Simulation summary

perovskite CaTiO$_3$ with 1 W substituting for Ti and 1 Ca vacancy per 8 formula units, lowest arrangement found, stress-free, space group P1, pseudocubic axes a ≤ b ≤ c; PBEsol (remark: not checked against measurements; the perovskite cell's tilts and polarity may come from its cation order; the cell is polar, so this may be a frozen ferroelectric's response; includes local shifts around the defects); polarization estimated from nominal ionic charges 12.9 μC cm⁻²